DFT results

[RPBE ΔSCF on r²SCAN+rVV10 geometries] uncovered (110) face of molybdenum, surface Mo atom (bonded to H and 10 Mo, and to C of the adsorbate; level with the adsorbate-free surface's top heavy atom) beside reacted SiMe3(NMe2) (split into C4H12NSi (on Mo) and CH3 (on Mo)), coverage 0.89 per nm² (remark: its lab check passed, but had no case like this; other products may be lower): binding energy of the Mo 3d5/2 photoemission line (zero at the Fermi level, calibrated using one measured line) = 227.75 eV, Mo 3d5/2 BE shift from the substrate signal = -0.14 eV